Compound & Space group & Case & Theory & Calculated electronic band gap [eV] \\
\hline
ordered Ag$_2$Sb$_{0.5}$As$_{0.5}$ & P4mm, No. 99 & -1.5% uniaxial strain parallel to [100] & GGA-PBEsol & 0.00 \\